Simulation summary

crystal	case	theory	remark	minimum adsorbate–surface Rh–Al distance [angstrom]	minimum adsorbate–surface C–Al distance [angstrom]	minimum adsorbate–surface O–Al distance [angstrom]	length of the longest C-C bond within the adsorbed species [angstrom]	maximum Rh–O bond distance in the adsorbate [angstrom]	maximum C–O bond distance in the adsorbate [angstrom]
Rh(acac)3 adsorbed on Al-precovered Rh(111) (11.4 Al/nm²)	1.57 nm² cell, acac: acetylacetonate	rev-vdW-DF2	the surface itself rearranges; the layer has a lower arrangement that the search missed; the search may have missed a lower arrangement of the layer	3.04	2.06	1.85	1.53	2.20	1.51